Q: What does LAK give for hexagonal LiIr (space group P$\bar{6}$m2, no. 187) (remark: not checked against measurements)?
A: The ballistic conductance per unit area across the (0001) plane is 0.0728 ×10¹⁵ S/m², the ballistic conductance per unit area across the (10$\bar{1}$0) plane is 1.14 ×10¹⁵ S/m², the ballistic conductance per unit area across the (11$\bar{2}$0) plane is 1.19 ×10¹⁵ S/m², the ballistic conductance per unit area across the (10$\bar{1}$1) plane is 1.01 ×10¹⁵ S/m² and the ballistic conductance per area, mean over all planes is 0.920 ×10¹⁵ S/m².

Q: What does DFT-PBEsol give for orthorhombic La$_3$Ni$_4$Si$_4$ (space group Immm, no. 71) (structure optimized with r2SCAN, axes chosen so that c > b > a)?
A: The ballistic conductance per unit area across the (001) plane is 0.376 ×10¹⁵ S/m², the ballistic conductance per unit area across the (100) plane is 0.571 ×10¹⁵ S/m², the ballistic conductance per unit area across the (010) plane is 0.528 ×10¹⁵ S/m², the ballistic conductance per unit area across the (110) plane is 0.542 ×10¹⁵ S/m², the ballistic conductance per unit area across the (101) plane is 0.567 ×10¹⁵ S/m² and the ballistic conductance per unit area across the (011) plane is 0.528 ×10¹⁵ S/m².